First-principles data

r²SCAN run on Fr2HfH6 in P-3m1 finished: enthalpy of formation = -0.17 eV per atom
LDA run on MnY2S4 in Fd-3m finished: enthalpy of formation = -1.67 eV per atom
PBEsol run on CaO2 (calcium peroxide) in Pa-3 finished: enthalpy of formation = -2.04 eV per atom; vs experiment: CaO2 (I4/mmm): formation enthalpy = -157.5 kcal/mol
PBEsol run on SnInCu2 in Cmmm finished: enthalpy of formation = 0.15 eV per atom
HSE06 run on Ni4ZrHf2As4 in I-42m (remark: doubtful: it includes the strain energy of another functional's geometry) finished: enthalpy of formation = -0.85 eV per atom
PBEsol run on Na2AgBiS4 in P4/n, P-4 order with 33% unlike pairs finished: enthalpy of formation = -0.45 eV per atom
r²SCAN+rVV10 run on Pb4SnSe3Te2 in R-3m finished: enthalpy of formation = -0.54 eV per atom
MS-B86bl run on InCu2BiCo2 in P3m1 (remark: doubtful: it includes the strain energy of another functional's geometry) finished: enthalpy of formation = 0.31 eV per atom
SevenNet-0 (machine-learned potential) run on Cd4CaBaAs4 in Cmmm finished: enthalpy of formation = -0.52 eV per atom
r²SCAN run on Cd4SnS5 in R-3m (remark: doubtful: the reference from which the result counts may be unsound) finished: enthalpy of formation = -0.65 eV per atom
PET-MAD-S 1.6+D3(BJ) (machine-learned potential) run on Sb4SSeTe4 in Cm finished: enthalpy of formation = -0.18 eV per atom
PBEsol run on V2Nb2B3 in C2/m finished: enthalpy of formation = -0.39 eV per atom
PBEsol run on GaIrTi in P6_3/mmc finished: enthalpy of formation = -0.72 eV per atom
SCAN run on CuPt5P in P4/mmm (remark: doubtful: it includes the strain energy of another functional's geometry) finished: enthalpy of formation = -0.31 eV per atom
rev-vdW-DF2 run on ZnS2C2Te6F6 in R-3 finished: enthalpy of formation = -0.64 eV per atom
PBEsol run on GaAlLi2SSe3 in P1 finished: enthalpy of formation = -1.02 eV per atom